DFT results

Formula & Space group & Case & Functional & Longitudinal speed of sound in a polycrystal [km/s] & Transverse speed of sound in a polycrystal [km/s] & Elastic Debye temperature [K] & expt. \\
\hline
B2 LiHg & - & - & PET-OMAD-S (machine-learned potential) & 2.450 & 1.293 & 166.7 & - \\
MnRh$_{2}$Lu & Fm$\bar{3}$m & - & PET-OMat-S (machine-learned potential) & 4.368 & 2.293 & 301.2 & - \\
gallium(III) phosphide & F$\bar{4}$3m & keeping the InP lattice & PET-OMat-S (machine-learned potential) & 4.434 & 3.236 & 348.8 & unstrained GaP (sphalerite, F-43m): Debye temperature = 446 K \\
LiPbH$_{3}$ & Pm$\bar{3}$m & keeping the LiBaH$_{3}$ lattice & PET-MAD-S 1.6 (machine-learned potential) & 2.890 & 1.796 & 252.7 & - \\